DFT results

LAK on r2SCAN geometries run on amorphous In-Ga-O with In:Ga = 1:5, O atom (bonded to 3 Ga; 2.50 Å from the defect) at interstitial H (charge -1; as H on metal; nearest metals Ga at 1.6 Å, Ga at 2.3 Å, Ga at 2.4 Å, Ga at 2.8 Å and Ga at 3.0 Å) (remark: such values missed their lab check; a learned potential made the glass; usually not the lowest form at this charge) finished: ¹⁷O quadrupolar coupling constant C_Q = 5.38 MHz
r2SCAN+rVV10 run on hydroxylated monoclinic-phase HfO2(-111) slab with 2.3 on-top OH, 2.3 bridging OH and 2.3 H2O per nm², reaction O-H* + InMe3 → O-InMe2* + CH4 (first ligand exchange), 1.31 nm² cell finished: length of the newly formed In-O bond in the product = 2.14 Å